First-principles data

rhombohedral Bi2Te3 in R-3m, B on Te's site, on the 6c site with 3 Bi + 2 Te neighbours at a mean 3.36 Å by DD-RSH-CAM (remark: a further charge may be stable; a charge may not be stable; this method missed its lab check) => most positive stable charge state 3 e, lowest thermodynamically stable charge state -2 e
Gd-doped wurtzite AlN with Gd on 8.33% of cation sites, (0001) film, biaxial strain ε = +1%, one quasi-random cation arrangement in an Al44Gd4N48 cell by r²SCAN+rVV10 (remark: not checked against measurements) => a 3.200 Å, cell length c 5.000 Å